Simulation summary

Te at the Sb position (Te_Sb) (next to 4 Ga) in Ga5AlAs4Sb2 (space group P3m1, No. 156) (substituted fraction x = 1/8) was studied in BEEF-vdW (remark: doubtful: it includes the strain energy of another functional's geometry), where its substitution energy equals -0.1 eV.